When the wet-etch step in which aqueous F⁻ breaks the Si-N bond of the SiCN cluster model SiF₃-NHCH₃ (3 further explicit waters, etchant at 1 mol/L, an alternative to the lowest path found, associative path) is calculated with ωB97M-V/SMD//B3LYP-D4 (remark: this method missed its lab check; ωB97M-V's Si-N barriers are far below those from measured etch rates), the Gibbs energy barrier at 25 °C (largest rise from the reactants or any minimum reached first) is 43.7 kJ/mol.
We ran ωB97M-V/C-PCM//B3LYP-D4 on hydrolysis of the Si–Si bond in the SiGe cluster model Si(OH)₃-Si(SiH₃)(GeH₃)₂ in aqueous solution (3 further explicit waters, in pure water, associative path) (remark: this method missed its lab check) and found that its Gibbs energy barrier at 25 °C (largest rise from the reactants or any minimum reached first) is 86.4 kJ/mol and its log10 of the Eyring rate per bond in s⁻¹ (25 °C, in pure water) is -2.3.
When the aqueous Hf(OH)F₂-OHf(OH)₃ + HF reaction (Hf–O cleavage, HfO₂ cluster model) (3 further explicit waters, etchant at 1 mol/L, a path on which the metal first binds the new group) is calculated with LC-ωPBE-D3(BJ)/SMD//B3LYP-D4 (remark: this method missed its lab check; the metal has fewer neighbors than in many solids, so may react far more easily than its film; the metal may hold too few waters; ωB97M-V's barriers on metals are below measured ones; forms with a further bridge, which can be much lower, were left out), the Gibbs energy barrier at 25 °C (largest rise from the reactants or any minimum reached first) is 65.1 kJ/mol and the log10 of the Eyring rate per bond in s⁻¹ (25 °C, 1 mol/L of etchant) is 1.4.
We ran PBE0-D3(BJ)/SMD//B3LYP-D4 on the rupture of the Si–N linkage of SiF₃-N(SiH₃)₂, a molecular model of silicon nitride, by HF together with H₃PO₄ in aqueous medium (3 further explicit waters, etchant at 1 mol/L, its parts already together, associative path) (remark: this method missed its lab check; another of the molecules may react from a side branch more easily; ωB97M-V's Si-N barriers are far below those from measured etch rates) and found that its Gibbs energy barrier at 25 °C (largest rise from the reactants or any minimum reached first) is 36.3 kJ/mol and its log10 of the Eyring rate per bond in s⁻¹ (25 °C, 1 mol/L of preassociated etchant) is 6.4.
We ran r2SCAN-D4/SMD//B3LYP-D4 on In–O bond cleavage in In(OH)₂(H₂O)-OIn(OH)₂(H₂O) (a cluster model of In₂O₃) by OH⁻ in aqueous solution (3 further explicit waters, etchant at 1 mol/L, hydrolysis) (remark: this method missed its lab check; the metal has fewer neighbors than in many solids, so may react far more easily than its film; the metal may hold too few waters; ωB97M-V's barriers on metals are below measured ones; forms with a further bridge, which can be much lower, were left out) and found that its Gibbs energy barrier at 25 °C (largest rise from the reactants or any minimum reached first) is 31.3 kJ/mol and its log10 of the Eyring rate per bond in s⁻¹ (25 °C, 1 mol/L of etchant) is 7.3.
We ran r2SCAN-D4/SMD//B3LYP-D4 on the reaction in which H₂O₂ in water oxidizes the indium–phosphorus bond of the InP model cluster In(OH)₂(H₂O)-PH₂ (2 further explicit waters, etchant at 1 mol/L, an alternative to the lowest path found, multistep oxidation) (remark: this method missed its lab check; the metal has fewer neighbors than in many solids, so may react far more easily than its film; the metal may hold too few waters; ωB97M-V's barriers on metals are below measured ones) and found that its Gibbs energy barrier at 25 °C (largest rise from the reactants or any minimum reached first) is 80.5 kJ/mol.
We ran ωB97M-V/C-PCM//B3LYP-D4 on the Si–O bond-breaking reaction between H2O and the organosilicate low-k model compound Si(CH₃)F₂-OSiH₃ in the aqueous phase (3 further explicit waters, in pure water, an alternative to the lowest path found, associative path) (remark: this method missed its lab check) and found that its Gibbs energy barrier at 25 °C (largest rise from the reactants or any minimum reached first) is 87.5 kJ/mol.
We ran PBE0-D3(BJ)/SMD//B3LYP-D4 on the wet-etch step in which aqueous F⁻ breaks the Si-O bond of the SiO₂ cluster model SiF₃-OSi(OH)₃ (4 further explicit waters, etchant at 1 mol/L, associative path) (remark: this method missed its lab check) and found that its Gibbs energy barrier at 25 °C (largest rise from the reactants or any minimum reached first) is 44.4 kJ/mol and its log10 of the Eyring rate per bond in s⁻¹ (25 °C, 1 mol/L of etchant) is 5.0.
When the aqueous oxidation of the Si-Ge bond of SiH2-Ge on an edge of a ten-atom cage cut from silicon and capped with H, as on a (100) face, with Si elsewhere (a cluster model of SiGe) by HO2⁻ (3 further explicit waters, etchant at 1 mol/L, multistep oxidation) is calculated with ωB97M-V/C-PCM//B3LYP-D4 (remark: this method missed its lab check; ωB97M-V's barriers for Ge and SiGe are far above those from measured etch rates), the Gibbs energy barrier at 25 °C (largest rise from the reactants or any minimum reached first) is 43.8 kJ/mol and the log10 of the Eyring rate per bond in s⁻¹ (25 °C, 1 mol/L of etchant) is 5.1.
When the aqueous Ga(OH)₂(H₂O)-AsH₂ + HF reaction (Ga–As cleavage, GaAs cluster model) (2 further explicit waters, etchant at 1 mol/L, a path on which the metal first binds the new group) is calculated with PBE0-D3(BJ)/SMD//B3LYP-D4 (remark: this method missed its lab check; the metal has fewer neighbors than in many solids, so may react far more easily than its film; the metal may hold too few waters; ωB97M-V's barriers on metals are below measured ones), the Gibbs energy barrier at 25 °C (largest rise from the reactants or any minimum reached first) is 67.8 kJ/mol and the log10 of the Eyring rate per bond in s⁻¹ (25 °C, 1 mol/L of etchant) is 0.9.
We ran LC-ωPBE-D3(BJ)/SMD//B3LYP-D4 on the solution-phase oxidation by HO₂⁻ of the Si–Sn linkage in SiH₂(OH)–SnH₃ (a cluster mimicking SiGeSn, with water as solvent) (3 further explicit waters, etchant at 1 mol/L, multistep oxidation) (remark: this method missed its lab check) and found that its Gibbs energy barrier at 25 °C (largest rise from the reactants or any minimum reached first) is 44.9 kJ/mol and its log10 of the Eyring rate per bond in s⁻¹ (25 °C, 1 mol/L of etchant) is 4.9.
When the aqueous oxidation of the Ge-Ge bond of GeH3-GeH3 (a cluster model of germanium) by H2O2 with F⁻ (3 further explicit waters, etchant at 1 mol/L, its parts already together, one-step oxidation) is calculated with ωB97M-V/SMD//B3LYP-D4 (remark: this method missed its lab check; ωB97M-V's barriers for Ge and SiGe are far above those from measured etch rates), the Gibbs energy barrier at 25 °C (largest rise from the reactants or any minimum reached first) is 164.6 kJ/mol and the log10 of the Eyring rate per bond in s⁻¹ (25 °C, 1 mol/L of preassociated etchant) is -16.0.
We ran LC-ωPBE-D3(BJ)/SMD//B3LYP-D4 on HF₂⁻-mediated Si–N bond breaking in the Si(OH)₃-NHSiH₃ cluster model of silicon nitride in water (6 further explicit waters, etchant at 1 mol/L, an alternative to the lowest path found, associative path) (remark: this method missed its lab check; ωB97M-V's Si-N barriers are far below those from measured etch rates) and found that its Gibbs energy barrier at 25 °C (largest rise from the reactants or any minimum reached first) is 59.6 kJ/mol.
When the aqueous cleavage of the Si-Si bond of SiH-Si under the dimer of a nine-atom cage cut from Si(100) and capped with H (a cluster model of silicon) by HF2⁻ (3 further explicit waters, etchant at 1 mol/L, an alternative to the lowest path found, associative path) is calculated with PBE0-D3(BJ)/SMD//B3LYP-D4 (remark: this method missed its lab check; rough, as a constrained structure stands in for a saddle), the Gibbs energy barrier at 25 °C (largest rise from the reactants or any minimum reached first) is 111.1 kJ/mol.
We ran LC-ωPBE-D3(BJ)/SMD//B3LYP-D4 on the HF-containing peracetic acid (aq) oxidation of the Ge-Si bond of GeH(SiH₃)(OH)-SiH₃ (SiGe cluster model) (3 further explicit waters, etchant at 1 mol/L, its parts already together, multistep oxidation) (remark: this method missed its lab check; ωB97M-V's barriers for Ge and SiGe are far above those from measured etch rates) and found that its Gibbs energy barrier at 25 °C (largest rise from the reactants or any minimum reached first) is 99.4 kJ/mol and its log10 of the Eyring rate per bond in s⁻¹ (25 °C, 1 mol/L of preassociated etchant) is -4.6.
When the solution-phase oxidation by ClO⁻ of the Ge–Si linkage in Ge(SiH₃)₂(OH)–SiH₃ (a cluster mimicking SiGe, with water as solvent) (3 further explicit waters, etchant at 1 mol/L, multistep oxidation) is calculated with PBE0-D3(BJ)/SMD//B3LYP-D4 (remark: this method missed its lab check; only the oxidant's O transfer was searched, and its Cl transfer may be much faster; ωB97M-V's barriers for Ge and SiGe are far above those from measured etch rates), the Gibbs energy barrier at 25 °C (largest rise from the reactants or any minimum reached first) is 39.1 kJ/mol and the log10 of the Eyring rate per bond in s⁻¹ (25 °C, 1 mol/L of etchant) is 5.9.